First-principles data

Compound; Symmetry; Case; Method; Mean density of states in a window of roughly ±0.4 eV centred on EF [states/eV per atom]; Spin polarization near the Fermi level [%]; Largest atomic spin magnetic moment [μ_B]; E(ε) − E(0) [meV per atom]; Mean biaxial stress (tension positive) [GPa]
TiNb3Co8; No. 115; -1.5% biaxial strain in the (001) plane; DFT-PBE; 1.514; -10.28; 0.418; 6.615; -5.794